Compound & Symmetry & System & Method & Remark & Result \\
\hline
Hf2ZrN2 & R3m & O substituting for N (site 1 of 2), 1 in 14 & r²SCAN & - & density of electronic states g(E) within roughly 0.4 eV on either side of the Fermi level 0.541 states/eV per atom \\
MgScPt intermetallic & Pnma & (001)-oriented surface, 8.3-Å-thick slab & HSE & - & WF 3.35 eV \\
Sc2CrH6 & Fm-3m & (111) surface, 3.7 Å film & HSE & - & surface energy 1.02 J/m2 \\
double perovskite strontium cobalt tungstate(100) slab & I4/m & 8.3-Å-thick slab & HSE & not the ground state; doubtful: this k-mesh is coarse for a metal & ionization potential 5.44 eV \\
magnesium zinc cobalt fluoride (Mg2ZnCoF8) & P-1 & - & LDA+U & - & largest local magnetic moment (spin contribution) 2.706 μB \\
Bi2PoSe2 & R3m & two-dimensional structure, 1-layer slab & optB86b-vdW & - & effective mass of electrons 0.07 m_0 \\
rubidium magnesium bismuth arsenide (Rb4Mg4Bi3As) & I4mm & - & r²SCAN & - & E_mix (ref. RbMgAs and RbMgBi, both P4/nmm) 13.71 meV/atom \\
K3WS4 & I-43m & neutral K vacancy, 32-atom cell & r²SCAN-L & - & density of electronic states g(E) within roughly 0.4 eV on either side of the Fermi level 0.542 states/eV per atom \\
silver telluride (Ag3Te2) & P-421m & (001)-oriented surface, 20.5-Å-thick slab & r²SCAN+SOC & doubtful: it includes the strain energy of another functional's geometry & surface energy 0.26 J/m2 \\
zirconium germanate(010) slab & P21/c & 4.7-Å-thick slab & HSE & - & ionization potential 8.61 eV \\
ordered NbW0.5Mo0.5(110) slab & F-43m & 4.5-Å-thick slab & GGA-PBEsol & - & surface energy 2.81 J/m2 \\
ScZr2Rh4Zn intermetallic & R-3m & (11-20)-oriented surface, 6.7-Å-thick slab & HSE & - & WF 4.12 eV \\
beta-Nb2C & P-31m & As substituting for Nb, 1 in 18 & r²SCAN & - & lattice parameter a 5.452 Å; cell length c 4.947 Å; average bond length at the dopant site (3 nearest neighbors) 2.447 Å; relative change in mean atomic volume 0.380 % \\
WFe2Ni intermetallic & P4/mmm & substitutional Al on the Fe site, 1/16 substitution & r²SCAN & - & density of electronic states g(E) within roughly 0.4 eV on either side of the Fermi level 0.723 states/eV per atom; near-EF spin polarization 10.17 %; total spin moment ms of the cell 15.06 μB; largest local magnetic moment (spin contribution) 2.214 μB \\
Ba2Pt3 & C2/c & neutral Pt vacancy (site 1 of 2), 30-atom cell & GGA-PBEsol & - & density of electronic states g(E) within roughly 0.4 eV on either side of the Fermi level 0.373 states/eV per atom \\
Bi3SbS2Te4 & Pm & two-dimensional structure, 2 layers thick & HSE06+D3 & - & mean nearest-neighbour (NN) spacing 2.886 Å; out-of-plane distance between the outermost atoms 17.86 Å; mean interlayer spacing ⟨d⟩ 10.27 Å \\
hafnium titanium nitride (Hf5TiN6) & P2/m & neutral vacant Hf site (site 3 of 3), 24-atom host supercell & mBEEF & - & density of electronic states g(E) within roughly 0.4 eV on either side of the Fermi level 0.288 states/eV per atom \\
magnesium lanthanum copper phosphide (MgLaCuP2) & P3m1 & - & HSE & - & calculated VBM–CBM gap 1.12 eV \\
Cu4CoSnSiS7 & P1 & - & r²SCAN+rVV10 & not the ground state & magnetic moment 0.21 μB per atom \\
SrRh2Al2 intermetallic & P4/nmm & (100)-oriented surface, 6.5-Å-thick slab & r²SCAN & - & density of electronic states g(E) within roughly 0.2 eV on either side of the Fermi level 0.457 states/eV per atom \\
indium bismuthide & Cmce & neutral Bi-on-In antisite defect, 32-atom host supercell & HSE & - & density of electronic states g(E) within roughly 0.4 eV on either side of the Fermi level 0.488 states/eV per atom \\
ordered LaZnSi0.5Ge0.5 & C2221 & - & r²SCAN & - & density of electronic states g(E) within roughly 0.4 eV on either side of the Fermi level 0.511 states/eV per atom; max. Γ phonon freq. (computed cell) 333.0 cm^-1; E_mix (ref. LaZnSi and LaZnGe, both I-4m2) 1.009 meV/atom \\
ScPbIO6 & P312 & - & mBEEF & - & calculated minimum vertical band gap 2.355 eV \\
ordered Zn0.375Cd0.625Se0.125Te0.875 & Pmm2 & - & Stillinger-Weber (force field) & - & isotropic shear modulus μ (Hill approximation) 21.57 GPa; E_Hill 56.39 GPa; max. Γ phonon freq. (computed cell) 285.0 cm^-1; E_mix (ref. Zn8SeTe7 and Cd8SeTe7, both Pmm2) 11.50 meV/atom; Poisson's ratio νH in the Hill approximation 0.307; longitudinal acoustic velocity (polycrystalline average) 3.655 km s⁻¹ \\